First-principles data

PET-OMat-S (machine-learned potential) predicts that the (0 0 1) facet of AuAsTe [No. 12] (19.7 Å thick layer) has a γ$_{surf}$ of 0.04 J/m2.
r²SCAN predicts that BaYLiSe$_{3}$ [No. 11] has a θ$_{D}$ from elastic constants of 257.1 K.
optPBE-vdW gives Zr$_{2}$PdNiCu$_{2}$In$_{2}$ [No. 115] a DOS within ~0.4 eV of E$_{F}$ of 0.438 states/eV per atom.
r²SCAN gives Au$_{5}$In$_{8}$Sb$_{2}$ [No. 8] a lattice parameter a of 8.076 Å, a lattice parameter b of 4.662 Å and a lattice constant c of 19.57 Å.
HISS gives Ag$_{2}$Cu$_{2}$Al [No. 156] a DOS within ~0.4 eV of E$_{F}$ of 0.214 states/eV per atom.
LDA predicts that the point defect Cd$_{\mathrm{In}}$ (site 2 of 3) in In$_{3}$Ga$_{3}$AlSb$_{7}$ [No. 8] (1-in-9 replacement) (remark: doubtful: it includes the strain energy of another functional's geometry) has an energy of substitution of 0.45 eV.
PBEsol gives the neutral point defect F$_{\mathrm{i}}$ in Ge$_{8}$S$_{3}$SeTe$_{4}$ [No. 1] (relative to the pure elements, supercell of 32 atoms) a defect formation energy of -2.26 eV.
HSE06 predicts that the (1 0 0) facet of Ti$_{2}$Bi [No. 139] (8.1 Å thick layer) has a calculated energy gap of 0.00 eV.